Cd4SSeTe2 (P2/m) | PBE | Cd-site bond length averaged over the 6 nearest neighbours: 2.943 Å
CdGe2S5Si (#8) | PBE | Cd-site bond length averaged over the 6 nearest neighbours: 2.721 Å
ordered CdS0.5Te0.5 (#8) | PBEsol | Cd-site bond length averaged over the 6 nearest neighbours: 2.907 Å
Cd4SSe2Te (#12) | PBEsol | Cd-site bond length averaged over the 6 nearest neighbours: 2.837 Å